{"formula": "hexagonal NiTe", "sg": "P63/mmc, No. 194", "case": "at the lattice parameters of PdTe", "xc": "PBEsol", "bulk resistivity × MFP, directional mean [10⁻¹⁶ Ω m²]": 8.929, "ρ_0λ within the basal plane [10⁻¹⁶ Ω m²]": 10.85, "bulk resistivity × MFP, c direction [10⁻¹⁶ Ω m²]": 6.594}
{"formula": "monoclinic PtCu5Sn6", "sg": "C2/m, No. 12", "xc": "PBEsol", "average DOS within approximately ±0.4 eV of the Fermi level [states/eV per atom]": 0.336}
{"formula": "rhombohedral Zr3N2", "sg": "R-3c, No. 167", "case": "under biaxial strain of -1.5% in the (10-10) plane, other dimensions fixed", "xc": "PBE", "computed energy gap [eV]": 0.00}
{"formula": "B2 MgAg", "sg": "Pm-3m, No. 221", "case": "+3% uniaxial strain parallel to [110]", "xc": "PBE+SOC", "wavenumber of the lowest-lying optical phonon at the Brillouin zone centre (negative if imaginary) [cm^-1]": 181.8}